Computed values

| compound | symmetry | system | theory | remark | vertical emission energy if radiative (electron capture at charge 0) [eV] | vertical photoionization energy (electron release from charge -1) [eV] |
|---|---|---|---|---|---|---|
| monoclinic hafnium oxide | P21/c, monoclinic | H(i)-C(O) complex, on the O site with 4 Hf neighbours at a mean 2.20 Å, net spin 1 μB at charge 0 and 0 μB at charge -1, in a metastable form at charge 0 | DFT-HSE06 | one charge is never the lowest (negative U); such energies were too low in their lab check | 2.06 | 4.16 |